Simulation summary

With EAM (force field), we obtain for NiCu2Al5 [Pmm2] (remark: doubtful: it relaxed to a cell whose proportions differ from the given one's by over 8%) a modulus of rigidity (Hill average) of 32.14 GPa and a Young's modulus (Voigt–Reuss–Hill average) of 86.63 GPa. Calculations on alpha-gallium orthophosphate [P3121] with PBEsol yield a static relative permittivity of 5.9. Experiment gives it a static permittivity of 6.6 (alpha-quartz type, single crystal, along c, 298 K, unclamped, at 1 kHz). Calculations on scandium aluminate (ScAlO3) [R3c] ([1-100] axis strained uniaxially by +1%) with r2SCAN yield a hole effective mass m_h* harmonically averaged over directions of 1.093 mₑ, a strain energy of 0.939 meV per atom and a σ (uniaxial, tension positive) of 3.027 GPa. Calculations on BST50 (BaSrTi2O6) [P4/mmm] ((100) in-plane biaxial strain of -1.2%) with PBE yield a m_e* of 0.59 mₑ.